formula & case & theory & remark & mean length of the Ir–N bonds joining the added atoms to the substrate [angstrom] & mean length of the Ir–Si bonds joining the added atoms to the substrate [angstrom] \\
\hline
fcc iridium (100) surface beneath a thin melt-quenched layer of Si3N4 & surface cell of 118 Å², layer of 47 atoms/nm², ensemble average over 2 samples & DFT-r2SCAN & a learned potential made the layer & 2.09 & 2.62 \\